WRu$_{12}$ (No. 204)
functional: PBEsol
volume: 14.0 Å³ per atom

ordered Mg$_{0.625}$Cd$_{0.125}$Hg$_{0.25}$Se (No. 8)
functional: HSE06
volume: 27.5 Å³ per atom

InGaSb2 (P4/mmm)
functional: PBEsol
volume: 25.5 Å³ per atom

TmFe2Si2 (I4/mmm)
functional: r2SCAN
remark: doubtful
volume: 14.7 Å³ per atom

BaRh$_{2}$Si$_{2}$ (No. 14)
functional: PET-OMAD-S (machine-learned potential)
volume: 20.0 Å³ per atom

Sn$_{3}$Pb$_{5}$S$_{2}$Se$_{4}$Te$_{2}$ (No. 139)
functional: PET-MAD-S 1.6 (machine-learned potential)
volume: 29.6 Å³ per atom

Zr$_{4}$NiS$_{8}$ (No. 12)
functional: r2SCAN
volume: 20.3 Å³ per atom

Zn$_{2}$CdTe$_{3}$ (No. 36)
functional: HSE06
volume: 31.0 Å³ per atom

Ti$_{4}$TaMo$_{3}$C$_{6}$ (No. 1)
functional: r2SCAN
volume: 11.6 Å³ per atom

W$_{5}$Mo (No. 12)
functional: r2SCAN
volume: 15.9 Å³ per atom

Sc3Ti2N4 (C2/m)
functional: PBEsol
volume: 11.5 Å³ per atom

AgPt$_{3}$AlGa (No. 26)
functional: r2SCAN
volume: 15.1 Å³ per atom

YTiCu6 (Pmm2)
functional: SevenNet-l3i5 (machine-learned potential)
volume: 14.7 Å³ per atom

Mo$_{2}$Ir$_{3}$Pt$_{3}$ (No. 6)
functional: OFR2
volume: 14.7 Å³ per atom

Sc$_{4}$FeZn$_{3}$ (No. 123)
functional: PBEsol
volume: 17.1 Å³ per atom

ordered Zr$_{0.5}$Ti$_{0.5}$Ag$_{4}$ (No. 12)
functional: SevenNet-l3i5 (machine-learned potential)
volume: 18.2 Å³ per atom